Calculated properties

zinc-blende gallium(III) phosphide, H<sub>i</sub>-V<sub>P</sub> pair, charge +2, C3v symmetry, atom: the defect's H, with 1 Ga as neighbours by r2SCAN meta-GGA => on-site force constant (stiffest axis, with all other atoms held) 8.81 eV/Å², on-site force constant (middle axis, with all other atoms held) 1.05 eV/Å², on-site force constant (softest axis, with all other atoms held) 1.04 eV/Å², harmonic zero-point energy with H less that with D 47 meV
diamond cubic silicon (space group Fd-3m, #227), S<sub>Si</sub>-In<sub>Si</sub> pair, charge 0, spin 1/2, about C3v symmetry, nucleus: Si with 4 Si at 2.35 to 2.36 Å, 5.86 Å from the atom with the most spin, mean of 3 alike by HSE06 hybrid DFT (remark: probably depends on the cell's size) => net spin on the atom (in its Voronoi cell) 0.004 electrons, net s spin on the atom (in its PAW sphere) 0.002 electrons, net p spin on the atom (in its PAW sphere) 0.001 electrons
the reaction H2O* → OH* + H* on Ir(211) precovered with 9.1 O per nm², 1.09 nm² cell by harmonic transition-state theory on rev-vdW-DF2 (remark: this method missed its lab check on clean surfaces' barriers; the layer rearranges into a lower form than its reference; the layer rearranges into a higher form than its reference, and a lower one may exist; the layer has a lower arrangement that the search missed; the search may have missed a lower arrangement of the layer) => log10 of the backward rate constant in s⁻¹ (300 °C, per site at unit coverages) 8.5
Mo3Si (space group Pm-3n), interstitial Cl, under 1 bar of Cl2, if no compound forms by RPBE on rescaled r2SCAN geometries (remark: not checked against measurements) => log10 of the solubility in Cl atoms per host atom (100 °C) -107.1, log10 of the solubility in Cl atoms per host atom (400 °C) -61.4, log10 of the solubility in Cl atoms per host atom (800 °C) -40.1
amorphous Al<sub>2</sub>O<sub>3</sub> surface carrying 7.2 × 10¹⁴ OH/cm², band of the O-H stretch of hydrogen-bonded OH bonded to two Al (the higher in wavenumber of 2 such; one mode per cell), 1.1 nm² cell by DFT (PBEsol) (remark: one small patch, and a learned potential made the glass) => mean length of the stretching bonds 0.995 Å
gaseous Ir(acac)(CO), name: (acetylacetonato)(carbonyl)iridium by binary-encounter-Bethe (BEB) theory on G0W0 levels//ωB97X-D3(BJ) (remark: not checked against measurements) => total electron-impact ionization cross section at 8 eV 0.119 Å², total electron-impact ionization cross section at 10 eV 1.25 Å², total electron-impact ionization cross section at 12 eV 2.74 Å², total electron-impact ionization cross section at 15 eV 5.21 Å², total electron-impact ionization cross section at 20 eV 10.6 Å², total electron-impact ionization cross section at 30 eV 18.4 Å²
hydrogen interstitial (H_i) in a-In-Hf-Zn-O with In:Hf:Zn = 3:1:2 by DD-PBE0 (remark: a learned potential made the glass; not checked against measurements; some of its traps are shallow in r2SCAN, and may ionise in a larger cell) => standard deviation over sites of the energy as a hydroxyl beside two trapped electrons less that as a hydride (charge -1) 0.31 eV
platinum dialuminide (space group Fm-3m, #225), interstitial P diffusion, at rest P takes a site of Pt and pushes that atom out by r2SCAN+rVV10 + harmonic transition-state theory on rescaled r2SCAN geometries and vibrations (remark: not checked against measurements; the lowest interstitial has a host atom off its site, which may take a high barrier to reach; in the undisturbed crystal it would dissolve less, bind to vacancies much more strongly and perhaps move faster; reaching this path from the most stable site may cost more) => log10 of the diffusivity in m²/s (100 °C) -37.9, log10 of the diffusivity in m²/s (400 °C) -23.9, log10 of the diffusivity in m²/s (800 °C) -17.4, activation energy of diffusion (Arrhenius slope at 400 °C) 2.32 eV, log10 of the diffusion prefactor D0 in m²/s (400 °C) -6.5